crystal & space group & system & functional & 100 × F$_{cubic}$/F$_{harmonic}$ at classical thermal displacements & percent 4-phonon contribution to τ⁻¹ of heat-carrying phonons & coherences' conductivity κ$_{C}$ as a percentage of total lattice thermal conductivity \\
\hline
Sr$_{3}$Si$_{2}$B$_{6}$O$_{16}$ & P$\bar{1}$, no. 2 & absolute temperature 300 K & r²SCAN & 12 & 6 & 8 \\
Co$_{2}$FeAl & Fm$\bar{3}$m, no. 225 & absolute temperature 300 K & r²SCAN & 12 & 9 & 1 \\
Sr$_{2}$BiAlSe$_{5}$ & Cmc2$_{1}$, no. 36 & absolute temperature 600 K & r²SCAN+rVV10 & 28 & 18 & 29 \\
CuMgO2 & Cmme, orthorhombic & 600 K & r²SCAN & 24 & 16 & 7 \\
Cu2InAlTe4 & I-42m & at 600 K & r²SCAN+rVV10 & 30 & 29 & 3 \\
HoAsS & Pnma, no. 62 & absolute temperature 600 K & r²SCAN & 23 & 16 & 4 \\
MnGa2TeSe3 & P1 & at 300 K & r²SCAN+rVV10 & 19 & 9 & 1 \\
Hf$_{2}$N$_{2}$Se & P$\bar{3}$m1, no. 164 & absolute temperature 300 K & r²SCAN & 13 & 11 & 0.00 \\